* Ti4Te3Se (C2): r²SCAN mean Ti-site bond distance (CN = 6) 2.751 angstrom
* ordered BeGeP<sub>1.5</sub>Sb<sub>0.5</sub> (C2): HSE shear sound speed (polycrystalline) 3.896 km/s, Debye temperature from elastic constants 478.9 K
* In<sub>2</sub>AlGaN<sub>3</sub>Sb (Cm): GGA-PBEsol E<sub>form</sub> -0.09 eV/atom
* SrZnSi (P6<sub>3</sub>/mmc): HSE (remark: without LO-TO splitting) highest phonon wavenumber at q = 0 (without LO–TO splitting) 294 cm⁻¹
* CdRhF6 (R-3): SevenNet-l3i5 (machine-learned potential) E<sub>form</sub> -1.80 eV/atom
* AuH<sub>4</sub>WNS<sub>4</sub> (I-4), lattice fixed to that of AgH<sub>4</sub>WNS<sub>4</sub>: HSE06+D3(BJ) computed bandgap energy 2.24 eV
* cubic HfV<sub>2</sub> (Fd-3m), lattice fixed to that of TaV<sub>2</sub>: HSE (remark: without LO-TO splitting) highest phonon wavenumber at q = 0 (without LO–TO splitting) 208 cm⁻¹
* CdI2-type HfS<sub>2</sub>, at p = 8 GPa: r2SCAN+rVV10 mean atomic volume 19.4 Å3/atom
* Pd4PtAg4 (I4/mmm), -2% uniaxial strain along [001]: HSE computed bandgap energy 0.00 eV
* Ta<sub>2</sub>O<sub>5</sub> (Cmmm), (010) in-plane biaxial strain of +2.4%: r²SCAN longest Ta bond length in the first coordination shell 2.170 angstrom, ε<sub>zz</sub> (z normal to the (010) plane) -1.373 %
* SbNbO<sub>4</sub> (Cmc2<sub>1</sub>), (001) in-plane biaxial strain of +1.6%: PET-MAD-S 1.6+D3(BJ) (machine-learned potential) (remark: without LO-TO splitting) highest phonon wavenumber at q = 0 (without LO–TO splitting) 857 cm⁻¹
* Rh<sub>3</sub>Sn (Pm-3m): GGA-PBEsol room-temperature resistivity 23.8 μΩ-cm